We ran PBEsol+D3 on orthorhombic NaK₇O₄ (No. 44) (remark: doubtful: it includes the strain energy of another functional's geometry) and found that its mixing enthalpy with respect to P42/mnm K₂O and P42/mnm Na₂O is 10.04 meV atom⁻¹.

We ran optB88-vdW on KNa3O2 (Imma) and found that its mixing enthalpy with respect to P42/mnm K₂O and P42/mnm Na₂O is 20.69 meV atom⁻¹.